DFT results

BSe (R-3m) by rev-vdW-DF2 (remark: without LO-TO splitting) → ω_max(Γ) 1027 1/cm
Y3LuZn2In2 (I4mm) by r2SCAN → ΔHf -0.51 eV/atom
MgZn2WAs4 (I-42m) by LDA → electronic density of states near the Fermi level (within about 0.2 eV) 0.129 states/eV per atom
InSn (P4/mmm) by optPBE-vdW → atomic volume 28.6 Å³ per atom
HgZn5S3Se3 (P3m1) by mBJ → computed bandgap 2.02 eV
HgGa4Sb4Te (R3m), -1% uniaxial strain along [11-20] by HSE06 → computed minimum direct band gap 0.473 eV, strain energy per atom 0.753 meV atom⁻¹, tension-positive uniaxial stress -0.807 GPa
Zr6Ta3Ir2Rh (Cmmm) by PBEsol → ΔHf -0.39 eV/atom
Zn6TiO8 (Fm-3m), -0.75% uniaxial strain along [111] by PBEsol → frequency of the lowest Γ-point optical mode (negative values denote imaginary frequencies) 59.83 1/cm, average ε∞ 5.340, direction-averaged n(0) 2.311, optical birefringence (extraordinary minus ordinary) -0.008
Cr2Pt (Fd-3m) by LDA → isotropic Poisson ratio (VRH) 0.362, vL (polycrystal) 5.591 km/s, polycrystalline transverse sound velocity 2.603 km/s, Debye characteristic temperature from elastic data 379.9 K
TiNbGe (Ima2) by r2SCAN+D3(BJ) → electronic density of states near the Fermi level (within about 0.2 eV) 0.578 states/eV per atom
CaBePH (P3m1) by AFQMC → cohesive energy 3.666 eV/atom
Zr2RuIn (P4/mmm) by r2SCAN → electronic density of states near the Fermi level (within about 0.2 eV) 0.750 states/eV per atom
GaAl2PSb2 (Imm2) by PBEsol → incompressibility 61 GPa
RbAuF6 (R-3) by PBEsol → static dielectric constant 5.6
CsHS3 (P21) by PBE0 → computed bandgap 3.62 eV
CrC (Fm-3m), biaxial ε∥ = +0.8%, (110) plane by HSE06 → electronic density of states near the Fermi level (within about 0.2 eV) 0.130 states/eV per atom, spin polarisation in the vicinity of the Fermi level 45.63 %, maximum site-projected spin moment 2.198 μ_B, strain energy per atom -6.392 meV atom⁻¹, direction-averaged in-plane stress σip (positive for tension) -1.431 GPa